## amorphous Si44O66 cell representing SiOₓ at x = 1.5, one Ar atom, at one cell's bottleneck, in a ring of 7 Si and 5 O atoms, centred 2.28 Å from the nearest atom of the undisturbed glass, closest contact Ar to O 2.66 Å
transition-state theory on r2SCAN+rVV10 results
remark: not checked against measurements; the glass is a bond-switching model; the top is approximate, as no saddle converged; uncertain by an order of magnitude or more; a real film may be far more permeable
log10 of the permeability in mol/(m s Pa) (that cell's, dilute gas, 25 °C): -35.9
log10 of the permeability in mol/(m s Pa) (that cell's, dilute gas, 200 °C): -27.9
log10 of the permeability in mol/(m s Pa) (that cell's, dilute gas, 400 °C): -23.9
log10 of the permeability in mol/(m s Pa) (that cell's, dilute gas, 900 °C): -19.7

## Si-rich a-SiN:H with 13 at.% H (Si52N56H16 model), one N2 molecule
transition-state theory on r2SCAN+rVV10 results
remark: not checked against measurements; the glass is a bond-switching model; for the intact gas, which may also react with the glass; may be too low, as a cell with no path isn't counted; uncertain by an order of magnitude or more; a real film may be far more permeable; in some cells the gas reacts beyond the saddle, or the gas is partly an ion, which semilocal DFT favours
log10 of the permeability in mol/(m s Pa) (dilute gas, 25 °C, median over 3 cells): -88.9
log10 of the permeability in mol/(m s Pa) (dilute gas, 200 °C, median over 3 cells): -61.8
log10 of the permeability in mol/(m s Pa) (dilute gas, 400 °C, median over 3 cells): -48.1